1. tetragonal In2Ba5Ge (No. 140): DFT-r2SCAN Ge quadrupolar coupling constant C_Q (absolute value) 10.1 MHz, highest ν_NQR(Ge) 1.68 MHz
2. Li3TiV2O6 (P-1): r2SCAN+U V quadrupolar coupling constant C_Q (absolute value) 5.08 MHz, highest ν_NQR(V) 1.08 MHz
3. orthorhombic VTaB2 (No. 38): DFT-r2SCAN V quadrupolar coupling constant C_Q (absolute value) 1.89 MHz, highest ν_NQR(V) 0.372 MHz
4. tetragonal Zn2IrSc (No. 139): DFT-r2SCAN Zn quadrupolar coupling constant C_Q (absolute value) 14.4 MHz, highest ν_NQR(Zn) 4.33 MHz